Computed values

gas-phase dissociative electron attachment e⁻ + Se(tBu)2 → Se(tBu) + tBu⁻ by r2SCAN-D4//ωB97X-D3(BJ) (remark: not checked against measurements) -> 0 K thermochemical threshold energy 2.33 eV